Calculated properties

When LaNi3PtB (space group P6/mmm) is calculated with r²SCAN, the permittivity at 633 nm (ε1) is 4.1 and the permittivity at 633 nm (ε2) is 28.
We ran r²SCAN on La2ScPt4Zn3 (space group P-4m2) and found that its permittivity at 633 nm (ε1) is -3.6 and its permittivity at 633 nm (ε2) is 14.
We ran r²SCAN on NiCu2Al2 (space group C2/c) and found that its permittivity at 633 nm (ε1) is 0.70 and its permittivity at 633 nm (ε2) is 11.
We ran r²SCAN on YCuZn4 (space group Pmma) and found that its permittivity at 633 nm (ε1) is -2.7 and its permittivity at 633 nm (ε2) is 24.
We ran r²SCAN on Ho5S7 (space group C2/m) and found that its permittivity at 633 nm (ε1) is 4.2 and its permittivity at 633 nm (ε2) is 1.4.
When YHf2Ir2 (space group I4/mmm) is calculated with r²SCAN, the permittivity at 633 nm (ε1) is 1.7 and the permittivity at 633 nm (ε2) is 15.
When YbAl2Ge2 (space group P-3m1) is calculated with r²SCAN, the permittivity at 633 nm (ε1) is 14 and the permittivity at 633 nm (ε2) is 12.
When TaNb5Ru6 (space group Cmmm) is calculated with r²SCAN, the permittivity at 633 nm (ε1) is 7.7 and the permittivity at 633 nm (ε2) is 26.
We ran r²SCAN on ScTaIr6 (space group P4/mmm) and found that its permittivity at 633 nm (ε1) is 8.9 and its permittivity at 633 nm (ε2) is 22.
When La3Pd2Zn4 (space group C2/m) is calculated with r²SCAN, the permittivity at 633 nm (ε1) is -11 and the permittivity at 633 nm (ε2) is 8.8.
We ran r²SCAN on YPd2Au4 (space group I4/mmm) and found that its permittivity at 633 nm (ε1) is -6.2 and its permittivity at 633 nm (ε2) is 14.
When ordered Ta0.5Nb2.5W (space group I4/mmm) is calculated with r²SCAN, the permittivity at 633 nm (ε1) is -1.5 and the permittivity at 633 nm (ε2) is 22.
When Mg6AgZn2 (space group P-3m1) is calculated with r²SCAN, the permittivity at 633 nm (ε1) is -32 and the permittivity at 633 nm (ε2) is 19.
We ran r²SCAN on Ni2AgGa (space group P4/mmm) and found that its permittivity at 633 nm (ε1) is -6.9 and its permittivity at 633 nm (ε2) is 17.
We ran r2SCAN+rVV10 on Y2AsTe (space group P63/mmc) and found that its permittivity at 633 nm (ε1) is 5.5 and its permittivity at 633 nm (ε2) is 9.6.
We ran r²SCAN on La5Pt2Ge5 (space group C2/m) and found that its permittivity at 633 nm (ε1) is 3.9 and its permittivity at 633 nm (ε2) is 15.
We ran r²SCAN on Zr2Ta2Rh (space group I4/mmm) and found that its permittivity at 633 nm (ε1) is -3.9 and its permittivity at 633 nm (ε2) is 23.
When PdAgAu2 (space group P4/mmm) is calculated with r²SCAN, the permittivity at 633 nm (ε1) is -9.0 and the permittivity at 633 nm (ε2) is 13.
We ran r²SCAN on Sc2Ni2Zn (space group C2/c) and found that its permittivity at 633 nm (ε1) is -2.5 and its permittivity at 633 nm (ε2) is 18.
When Ir3Ga2Al (space group P4/mmm) is calculated with r²SCAN, the permittivity at 633 nm (ε1) is 2.6 and the permittivity at 633 nm (ε2) is 17.
When La2Pt5Cu5 (space group Pmmm) is calculated with r²SCAN, the permittivity at 633 nm (ε1) is -4.5 and the permittivity at 633 nm (ε2) is 26.
When Co2IrSb6 (space group P-31m) is calculated with r²SCAN, the permittivity at 633 nm (ε1) is 17 and the permittivity at 633 nm (ε2) is 21.
We ran r²SCAN on Sc4Rh2PtSn (space group R-3m) and found that its permittivity at 633 nm (ε1) is -2.2 and its permittivity at 633 nm (ε2) is 7.1.
When Sc4AuSiN (space group Cmcm) is calculated with r²SCAN, the permittivity at 633 nm (ε1) is 7.4 and the permittivity at 633 nm (ε2) is 18.